Computed values

## amorphous SiO2 bearing 4.1 OH per nm², with adsorbed CF2, coverage 0.69 per nm², reacted: its C on 1 O and 1 Si, inserted into a surface bond, and in the surface 1 Si-O bond opened
r²SCAN+rVV10 results
remark: this method missed its lab check; one small patch, and a learned potential made the glass; the surface is metastable, as it has a lower form; other products may be lower
adsorption energy with surface reaction, referenced to the gas-phase molecule (exothermic negative): -1.69 eV